Simulation summary

Formula  Case  Method  Remark  Initial-state part of the C 1s shift (relative to C bonded to O and 2 C in gaseous Hacac, C-O 1.25 Å, C-C 1.43 to 1.50 Å) [eV]
MgO(100) (clean surface)  C atom (in C5H7O2; bonded to O and 2 C; one of 2 alike) of reacted acetylacetone (enol) (split into C5H7O2 (on Mg) and H (on O)), coverage 0.71 × 10¹⁴ cm⁻²  r2SCAN ΔSCF on r2SCAN+rVV10 geometries  not checked against measurements; other products may be lower  -0.70